According to r2SCAN, an interstitial magnesium atom in wurtzite aluminium nitride (P6₃mc, no. 186) (neutral charge state) has a distance from Mg to N (the nearest N) of 1.99 Å, a stretching force constant between Mg and N (the nearest N) of 7.4 eV/Å², a distance from Mg to N (the 2nd to 3rd nearest N) of 2.18 Å, a stretching force constant between Mg and N (the 2nd to 3rd nearest N) of 1.0 eV/Å², a distance from Mg to N (the 4th to 5th nearest N) of 2.27 Å and a stretching force constant between Mg and N (the 4th to 5th nearest N) of 0.2 eV/Å².